{"formula": "Ag₃Zn₃CdSn", "sg": "Pmm2", "case": "under biaxial strain of +1.6% in the (100) plane, other dimensions fixed", "xc": "r²SCAN", "calculated bandgap [eV]": 0.00}
{"formula": "Sr₂HfFeO₆", "sg": "Fm3̄m", "case": "without spin polarization", "xc": "HSEsol", "calculated bandgap [eV]": 0.00}
{"formula": "BaSrHf₂O₆", "sg": "P4/mmm", "xc": "HSE06@PBE", "calculated bandgap [eV]": 5.47}
{"formula": "Au₂CuSn₃", "sg": "C2/m", "xc": "BLYP", "calculated bandgap [eV]": 0.00}
{"formula": "Ge2ZrSiO6", "sg": "Amm2", "xc": "HSE06@PBE", "calculated bandgap [eV]": 3.64}
{"formula": "HfAl", "sg": "P6̄m2", "case": "uniaxial strain ε = +1% along [11̄00]", "xc": "vdW-DF-cx", "calculated bandgap [eV]": 0.00}
{"formula": "ScGaB₂N₄", "sg": "P4̄2m", "xc": "PBEsol0", "calculated bandgap [eV]": 4.26}
{"formula": "Ti₃AlC", "sg": "Pm3̄m", "xc": "rSCAN", "calculated bandgap [eV]": 0.00}